Compound; Symmetry; Method; Result
RaCO3 (radium carbonate); No. 62; r2SCAN; "mean Bader effective charge Q_B of Ra 1.72 e; mean Bader effective charge Q_B of C 2.32 e; mean Bader effective charge Q_B of O -1.35 e"
Tl2MnSnTe4; No. 121; r²SCAN+rVV10; Curie–Weiss θ -97 K